We ran RPBE on rescaled r²SCAN geometries on a freestanding 1.24 nm (111) film of TiSi₂ in Fddd, orthorhombic (with a the shortest axis and c the longest, 20 atomic layers, both faces Si-terminated and cut 0.28 Å above the next Si layer, with 4.4 N atoms/nm² adsorbed in an ordered layer on the top face, 300 K, current along [10-1]) (remark: not checked against measurements; for the clean film: partly reconstructed from the ideal cut) and found that its ballistic conductance normalised by that of the bare film for the same transport direction is 0.913.
We ran RPBE on rescaled r²SCAN geometries on a freestanding 0.71 nm (111) film of Al₃Sc in Pm3̄m, cubic (3 atomic layers, with 3.5 F atoms/nm² adsorbed in an ordered layer on the top face, 300 K, current along [10-1]) (remark: not checked against measurements; for the clean film: very sensitive to the Fermi level) and found that its ballistic conductance normalised by that of the bare film for the same transport direction is 0.885.
We ran r2SCAN on a freestanding 3.08 nm (111) film of Rh in Fm3̄m, cubic (14 atomic layers, with 8 O atoms/nm² adsorbed in an ordered layer on the top face, 300 K, current along [10-1]) (remark: not checked against measurements; for the clean film: magnetic here, unlike the bulk, perhaps spuriously; for the clean film: functionals differ widely on its moments) and found that its ballistic conductance normalised by that of the bare film for the same transport direction is 0.843.